TiCu2, (001) thin film, approximately 9 Å thick, indexed in the ordered unit cell, with Co on the outermost Cu sites | DFT-LDA | electronic density of states near the Fermi level (within about 0.2 eV) 1.019 states/eV per atom | spin polarization around the Fermi energy -19.73 % | maximum local spin moment 0.414 μ_B
rock-salt CsCl (space group Fm-3m), (110) surface, 7.5 Å film | GGA-PBEsol | ionization potential 5.31 eV; vs experiment: CsCl (Pm-3m): ionisation energy = 7.71 eV (photoelectric threshold)
ordered GaP0.4As0.6 (space group Imm2, #44) | MACE-MPA-0 (machine-learned potential) (remark: without LO-TO splitting) | top zone-centre optical mode 353 cm-1
ordered In0.25Ga0.75N (space group P-43m, #215), Eu substitutional on In (EuIn), sublattice concentration 1/4 | GGA-PBE | length of lattice vector a 4.699 angstrom | mean dopant-site bond length (CN = 4) 2.244 angstrom | volumetric strain based on volume per atom 1.521 %